Calculations on VMnRuZn (F-43m) with BEEF-vdW (remark: doubtful) yield a D(E) averaged from about 0.2 eV below to about 0.2 eV above E_F of 0.757 states/eV per atom, a mean Fermi speed of 2.057 10⁵ m/s, a spin polarisation near the Fermi level of -81.33 % and a maximum local spin moment of 2.615 μ_B.